Calculated properties

CoNi3GeSi3 (Pm) | PET-OMat-S (machine-learned potential) | V/N: 12 Å³ per atom
AlSc₃O₆ (R3, No. 146), -1.5% uniaxial strain along [0001] | rigid-ion Morse (force field) | V/N: 11 Å³ per atom